Compound	Symmetry	Case	Method	Remark	Result
Ge(111) with a monolayer of H (one on each outermost Ge atom)	-	etch step (*Ge)GeCl3 + H2O(g) → *GeH + GeCl3(OH)(g) (H2O breaking the last Ge-Ge back bond), in-plane cell area of 1.25 nm²	HSE06-D3(BJ)//r²SCAN+rVV10	not checked against measurements	energy of adsorption before reaction (negative = favourable) -0.24 eV; reaction energy ΔE_r (free reactants → free products) 1.02 eV; reaction energy ΔE_r (free reactants to adsorbed products, desorption excluded) 0.58 eV; energy required to desorb the volatile reaction product 0.44 eV
amorphous 1:1:4 indium-gallium-zinc oxide	-	O atom (bonded to 2 In and 2 Zn; 2.75 Å from the defect) at an O vacancy (charge 0; the missing O was bonded to 1 In and 2 Zn; nearest metals Zn at 1.6 Å, Zn at 1.7 Å, In at 1.8 Å, Zn at 2.8 Å and In at 3.0 Å)	HSE06 on r²SCAN geometries	such values missed their lab check; a learned potential made the glass	¹⁷O quadrupole coupling C_Q (eQV_zz/h) 3.06 MHz
amorphous In-Ga-Zn oxide (In:Ga:Zn = 1:2:1)	-	Ga atom (bonded to 4 O; 2.46 Å from the defect) at interstitial H (charge +1; as a hydroxyl; nearest metals Ga at 2.4 Å, Ga at 2.5 Å, In at 2.6 Å, Ga at 2.7 Å and In at 3.0 Å)	LAK on r²SCAN geometries	such values missed their lab check; a learned potential made the glass	nuclear quadrupole coupling constant C_Q of ⁷¹Ga 15.5 MHz
Sb atom inserted into amorphous La2O3	-	charge state +3, E_F at midgap, averaged over the lowest-energy site of each cell	r2SCAN	not checked against measurements; a learned potential made the glass; the glass settled further in some cells	formation energy in the Sb-rich limit (bulk Sb reference) -0.47 eV; solution energy relative to an isolated Sb atom -3.01 eV
wurtzite zinc(II) oxide	-	complex of an oxygen vacancy and silicon at the zinc position, total spin moment of 1 μB in the +3 charge state and 0 μB in the +2 charge state	HISS + one-dimensional multiphonon theory with HSE06 coupling	one charge is never the lowest (negative U); the pair isn't bound at some charges; from an extrapolated curve; near or past the s-wave limit, so it only shows fast capture; such values missed their lab check badly, and real capture can be far faster	direct nonradiative multiphonon electron capture cross section at T = 300 K, initial charge state +3 1.2e-12 cm²
non-crystalline In-Zn oxide of metal composition In:Zn = 5:1	-	In atom (neighbours O at 2.08, 2.23, 2.24, 2.28 and 2.38 Å; H at 1.76 Å; nearest metal In at 3.06 Å; 1.76 Å from the defect) at interstitial H (charge -1; as H on metal; nearest metals In at 1.8 Å, In at 1.9 Å, In at 2.1 Å, Zn at 3.1 Å and In at 3.4 Å)	r²SCAN ΔSCF	not checked against measurements; a learned potential made the glass; the structure isn't a minimum in HSE06; usually not the lowest form at this charge; without the cell's charged background, about 0.2 eV higher per unit of positive charge	In 3d core-level binding energy shift relative to the In average in the defect-free film 0.19 eV
tungsten carbide	P-6m2, hexagonal	structure type WC, [2-1-10] tensile test with a constant 2 GPa equal triaxial tensile prestress, otherwise relaxed, stress and strain zeroed after prestressing	r2SCAN	-	lateral strain ε_lat normal to the plane containing the load axis and [0001] at 15% longitudinal tensile strain -4.5 %; lateral strain ε_lat normal to the plane containing the load axis and [0001] at 17.5% longitudinal tensile strain -5.3 %; lateral strain ε_lat normal to the plane containing the load axis and [0001] at 20% longitudinal tensile strain -6.1 %; lateral strain ε_lat normal to the plane containing the load axis and [0001] at 22.5% longitudinal tensile strain -7.0 %; lateral strain ε_lat normal to the plane containing the load axis and [0001] at 25% longitudinal tensile strain -8.3 %; lateral strain ε_lat normal to the plane containing the load axis and [0001] at 27.5% longitudinal tensile strain -9.5 %
non-crystalline Ga-Zn oxide of metal composition Ga:Zn = 1:5	-	Zn atom (neighbours O at 1.97, 1.99 and 2.03 Å; H at 1.56 Å; nearest metal Zn at 2.90 Å; 1.56 Å from the defect) at interstitial H (charge -1; as H on metal; nearest metals Zn at 1.6 Å, Ga at 2.6 Å, Zn at 2.7 Å, Zn at 3.0 Å and Ga at 3.0 Å)	HSE06 ΔSCF on r²SCAN geometries	not checked against measurements; a learned potential made the glass; usually not the lowest form at this charge; includes a lasting rearrangement of the glass; without the cell's charged background, about 0.2 eV higher per unit of positive charge	Zn 2p core-level binding energy shift relative to the Zn average in the defect-free film -0.05 eV
monoclinic ZrO2	P21/c	Al on Zr's site next to Al on Zr's site, charge -1, spin 1/2, about C1 symmetry, nucleus: Zr with 7 O at 2.09 to 2.25 Å, 4.0 Å from the atom with the most spin	r²SCAN on HSE06 geometries	this charge is never the stable one	⁹¹Zr nuclear quadrupole coupling constant (NQCC) -36.4 MHz; spin-up minus spin-down electron count in the atom's Voronoi cell 0.001 electrons
clean (001)-oriented slab of monoclinic HfO2	-	etch step PF3(g) → F (on 2 Hf) + PF2 (on 1 Hf and 1 O), with the surface's Hf-O parted (PF3 breaking its P-F bond), cell area 1.06 nm²	rev-vdW-DF2//r²SCAN+rVV10	not checked against measurements; the surface is metastable, as it has a lower form	activation barrier relative to the adsorbed state 0.07 eV; E_TS relative to the separated reactants -0.59 eV; barrier height for the reverse reaction 2.19 eV; E_a,overall (largest rise from any state to a later one) 0.07 eV
outward diffusive transport of fluorine at the aluminum termination of θ-CuAl2(001)	-	1.4 F/nm², subsurface (≤ 2.15 Å deep) → surface, most stable site of each	RPBE + harmonic transition-state theory on rescaled rev-vdW-DF2 geometries and vibrations	not checked against measurements	log10 k (k in s⁻¹) at 200 °C 6.2; log10 k (k in s⁻¹) at 300 °C 7.4; log10 k (k in s⁻¹) at 400 °C 8.3
iridium monosilicide	Pnma, orthorhombic	platinum diffusion by exchange with a vacancy, Si-site species + V_Si pair, cell setting b < a < c, chemical-potential range cut off by elemental precipitation or spontaneous vacancies, stability against other compounds not imposed	PBEsol on r²SCAN geometries	the same calculation in r2SCAN missed its lab check; an upper bound; diffusion in real samples may be far faster	activation energy for diffusion including vacancy formation in the iridium-rich limit 2.56 eV; activation energy for diffusion including vacancy formation in the silicon-rich limit 4.02 eV